Computed values

Calculations on WS2 in P-6m2 with r2SCAN+rVV10 yield an electron effective mass of 0.65 m_e.

Calculations on TlCuPS3 in P21/c with DFT (r2SCAN) yield a formation energy from the elements of -0.44 eV/atom.